DFT results

discandium trisulfide (Sc2S3) in #12
functional: r²SCAN with HSE06 band edges
p type limit above valence band: 0.68 eV
n type limit below conduction band: -0.61 eV

GaS in P-6m2, S vacancy, site 2g at 0 0 0.35
functional: HSE06
transition level above valence band (0/-1): 1.80 eV
transition level below conduction band (0/-1): 0.60 eV
transition level above valence band (-1/-2): 2.28 eV
transition level below conduction band (-1/-2): 0.12 eV

4H-carborundum in #186, Si–N defect pair (Si_C–N_C)
functional: HSE06
remark: at or just beyond a band edge in HSE06
transition level above valence band (+2/+1): -0.04 eV
transition level below conduction band (+2/+1): 3.18 eV

MgGaVO4 (101) in #74, terminated by a half layer of O, with Ga beneath and, on the other side, terminated by a half layer of O, with MgV2 beneath
functional: r²SCAN+U
mean surface energy: 1.91 J/m²
mean tensile surface stress averaged over directions: 1.6 N/m